{"compound": "ordered SnS1.5Te0.5", "space_group": "P3m1, No. 156", "system": "-3% uniaxial strain along [1-100]", "method": "rev-vdW-DF2", "mean atomic volume [Å3/atom]": 25}
{"compound": "LiAgIn2Se4", "space_group": "C2", "method": "r2SCAN", "mean atomic volume [Å3/atom]": 27}
{"compound": "Cu4ZnHgSn2Se6Te2", "space_group": "Cm", "system": "+3% uniaxial strain along [010], other dimensions held", "method": "HSE06", "computed E_g (direct) [eV]": 0.373}
{"compound": "tetradymite-type Bi2Te2Se", "system": "+1.5% uniaxial strain along [11-20]", "method": "HSE06+D3", "computed E_g [eV]": 0.6, "experiment": "unstrained Bi2Te2Se (R-3m): band gap = 0.3 eV"}
{"compound": "Fe3B (triiron boride)", "space_group": "I-42m, No. 121", "system": "-1.5% biaxial strain in the (001) plane", "method": "HSE06", "near-Fermi-level density of states (DOS, window half-width ≈ 0.4 eV) [states/eV per atom]": 0.308, "electron spin polarization in an energy window around E_F [%]": -26.72, "maximum atom-resolved spin moment [μ_B]": 2.816}
{"compound": "Cd5ZnS3Se3", "space_group": "P3m1, No. 156", "system": "-2.25% biaxial strain in the (10-10) plane", "method": "HSE06@PBE", "computed E_g (direct) [eV]": 1.515}
{"compound": "PdAu6In2", "space_group": "C2/m, No. 12", "method": "SevenNet-l3i5 (machine-learned potential)", "remark": "without LO-TO splitting", "highest optical phonon frequency at Γ [cm⁻¹]": 126}
{"compound": "YNiAl3", "space_group": "Pnma, No. 62", "system": "+0.75% uniaxial strain along [010]", "method": "r2SCAN", "near-Fermi-level density of states (DOS, window half-width ≈ 0.4 eV) [states/eV per atom]": 0.419, "energy relative to the unstrained structure [meV per atom]": 0.528, "uniaxial stress (tension positive) [GPa]": 1.283}